Calculated properties

WC predicts that CN2Nb6 (P-31m) (P-31m order with 33% unlike pairs) (remark: doubtful: it includes the strain energy of another functional's geometry) has a configurational energy (P312 ordering taken as zero) of 5.831 meV per atom.